First-principles data

We ran MS2 on Ti in Im-3m and found that its density of states within about 0.2 eV of the Fermi energy is 2.286 states/eV per atom and its mean Fermi speed is 2.957 10⁵ m/s.

We ran RPBE on TaPtTe4 in P2/m and found that its density of states within about 0.2 eV of the Fermi energy is 0.595 states/eV per atom.

When an isolated sheet of FeVSe2Te2 is calculated with MS2 (remark: doubtful), the density of states within about 0.2 eV of the Fermi energy is 0.229 states/eV per atom.

When NbCu in P-6m2 is calculated with PBE, the density of states within about 0.2 eV of the Fermi energy is 0.837 states/eV per atom, the mean Fermi speed is 4.814 10⁵ m/s, the c11 is 168.0 GPa, the c12 is 210.0 GPa, the c13 is 85.42 GPa and the c33 is 252.7 GPa.